WTaS3Se (Pm) by PBE+D3(BJ) => cell parameter a 5.652 Å, lattice parameter b 3.263 Å, length of lattice vector c 12.21 Å, density 7.964 g/cm3, mean distance to the closest neighbouring atom 2.443 Å, cell angle beta (conventional cell) 90.12 deg
MgCo2 (P63/mmc, No. 194) by GGA-PBEsol => cell parameter a 4.745 Å, length of lattice vector c 7.770 Å [lab value: a = 4.86, c = 7.92 Å (MgZn2 type (C14))]